| crystal | system | method | remark | result |
|---|---|---|---|---|
| a Ga dangling bond (backed by three N) near the interface of SiO2 on the polar faces of GaN | 0.7 Å into the GaN from interface 1, the Ga face, (0001), of GaN against SiO2, total charge 0, reaction: among the atoms of Ga-H + HF, a step that breaks Ga-H and F-H and forms Ga-F, Ga-H and H-H | HSE | one path at one site in one model; a more direct path may be much lower; an end point may not be fully relaxed; r2SCAN's zero-point terms may not suit the hybrids; not checked against measurements | energy of the transition state relative to the neutral passivated site alone and HF in the gas -0.32 eV |
| m-hafnium(IV) oxide | (H_i + Nb_Hf) complex, charge state 0 | r²SCAN | such values missed their lab check | initial-state O 1s binding-energy shift from the perfect crystal (mean over 2 atoms 3.0 Å from the defect's centre) -0.01 eV; initial-state O 1s binding-energy shift from the perfect crystal (one atom 3.5 Å from the defect's centre) 0.00 eV; initial-state O 1s binding-energy shift from the perfect crystal (one atom 4.3 Å from the defect's centre) 0.10 eV |
| 1L Ga2SSe2 (α-In2Se3 prototype, bottom→top S-Ga-Se-Ga-Se) | fixed-cell uniform reversal beginning at 4-fold metal down, 6-fold up, s measured as path length over all atoms, polar form with bottom 4-fold metal | r2SCAN+rVV10 | not checked against measurements | electrostatic potential step at s = 2.27 Å (vacuum above minus below) 0.26 V; electrostatic potential step at s = 2.58 Å (vacuum above minus below) 0.51 V; electrostatic potential step at s = 2.89 Å (vacuum above minus below) 0.78 V; electrostatic potential step at s = 3.31 Å (vacuum above minus below) 1.15 V; electrostatic potential step at s = 3.64 Å (vacuum above minus below) 1.39 V; electrostatic potential step at s = 3.96 Å (vacuum above minus below) 1.54 V |
| PH3* → PH2* + H* on η2-CuAl(001) (Al/Cu-terminated, axis convention b < c < a) | - | RPBE//rev-vdW-DF2 | not checked against measurements | reaction energy (each species adsorbed separately) -0.71 eV |